Q: What does ωB97M-V//r2SCAN+rVV10 with a CCSD(T) cluster correction give for the etch step (*O)3Si(OH) + HF(g) + HF(g) → (*O)2SiF(OH) + *OH + HF(g) (HF breaking the Si-O back bond, with a second HF as the proton's relay) on amorphous SiO2 (4.1 OH/nm²) (initial first coordination shell of one Si: four O neighbors at 1.60, 1.63, 1.64, 1.64 Å, in-plane cell area 1.45 nm²) (remark: r2SCAN+rVV10 missed its lab check on barriers; one patch of a glass that a learned potential made; one site of one small amorphous model; the surface is metastable, as it has a lower form)?
A: The energy barrier from the adsorbed state is 1.46 eV.